Calculated properties

According to optB88-vdW+U+SOC, Pr$_2$AlNiO$_6$ in No. 148 (remark: doubtful: it includes the strain energy of another functional's geometry) has an enthalpy of mixing ΔH$_{mix}$ from the R$\bar{3}$c end members PrNiO$_3$ and PrAlO$_3$ of 95.53 meV/atom.